Computed values

## AsIn3P2 (Pmn2_1)
GFN1-xTB (tight binding) results
wavenumber of the lowest-lying optical phonon at the Brillouin zone centre (negative if imaginary): 22.77 cm⁻¹

## Au8BaLa2Sr (Immm)
DFT (r2SCAN) results
wavenumber of the lowest-lying optical phonon at the Brillouin zone centre (negative if imaginary): 33.43 cm⁻¹

## Ca2S3Sr (P-3m1)
DFT (PBEsol) results
wavenumber of the lowest-lying optical phonon at the Brillouin zone centre (negative if imaginary): 105.7 cm⁻¹
mean high-frequency relative permittivity: 5.100
mean long-wavelength refractive index: 2.258
linear birefringence (e-ray index minus o-ray index): 0.004

## Ga2Al3PBi4 (R3m), on the lattice of Ga2Al3PSb4
PET-OMat-S (machine-learned potential) results
wavenumber of the lowest-lying optical phonon at the Brillouin zone centre (negative if imaginary): 20.69 cm⁻¹

## Cd3MgSSe3 (R3m), under biaxial strain of +1% in the (0001) plane
DFT (r2SCAN) results
wavenumber of the lowest-lying optical phonon at the Brillouin zone centre (negative if imaginary): 29.88 cm⁻¹

## Hf3S3Se2Te (P3m1), under biaxial strain of +0.75% in the (0001) plane
rVV10 results
wavenumber of the lowest-lying optical phonon at the Brillouin zone centre (negative if imaginary): 18.01 cm⁻¹

## BiRbTe2 (R-3m)
PET-OMAD-S (machine-learned potential) results
wavenumber of the lowest-lying optical phonon at the Brillouin zone centre (negative if imaginary): 56.68 cm⁻¹

## NbSi5C6 (P3m1)
PET-OMat-S (machine-learned potential) results
wavenumber of the lowest-lying optical phonon at the Brillouin zone centre (negative if imaginary): 84.23 cm⁻¹

## zirconium monogermanide (Cmcm)
DFT (PBEsol) results
wavenumber of the lowest-lying optical phonon at the Brillouin zone centre (negative if imaginary): 102.5 cm⁻¹

## GeHgS (P3m1), under biaxial strain of +2.4% in the (0001) plane
rVV10 results
wavenumber of the lowest-lying optical phonon at the Brillouin zone centre (negative if imaginary): 28.45 cm⁻¹

## D022 VPd3 (I4/mmm), +1.5% shear strain between [100] and [001]
SevenNet-l3i5 (machine-learned potential) results
wavenumber of the lowest-lying optical phonon at the Brillouin zone centre (negative if imaginary): 116.7 cm⁻¹

## FeIn (P4/mmm)
AM05 results
wavenumber of the lowest-lying optical phonon at the Brillouin zone centre (negative if imaginary): 211.4 cm⁻¹

## CuGaZn (P4/nmm)
PET-MAD-S 1.6 (machine-learned potential) results
wavenumber of the lowest-lying optical phonon at the Brillouin zone centre (negative if imaginary): 74.37 cm⁻¹

## ZnSe (R3m), -2% biaxial strain in the (0001) plane
DFT (PBEsol) results
wavenumber of the lowest-lying optical phonon at the Brillouin zone centre (negative if imaginary): 41.76 cm⁻¹

## Al2Nb3 (P4/mbm)
hybrid DFT (HSE06) results
wavenumber of the lowest-lying optical phonon at the Brillouin zone centre (negative if imaginary): 110.4 cm⁻¹

## ruthenium dioxide (P4_2/mnm), under biaxial strain of -0.75% in the (001) plane
DFT (r2SCAN) results
wavenumber of the lowest-lying optical phonon at the Brillouin zone centre (negative if imaginary): 178.2 cm⁻¹